{"formula": "Ba2ReH7", "sg": "Cm", "xc": "r²SCAN", "theoretical direct gap Eg,dir [eV]": 1.935}
{"formula": "TiTa2W3N6", "sg": "P3m1", "xc": "GGA-PBEsol", "elastic stiffness coefficient c33 [GPa]": 746.8, "elastic stiffness coefficient c44 [GPa]": 154.8, "νH": 0.269, "longitudinal sound speed in the polycrystalline material [km/s]": 6.661, "transverse elastic wave velocity in the polycrystal [km/s]": 3.743, "elastic-constant Debye temperature TD [K]": 572.6}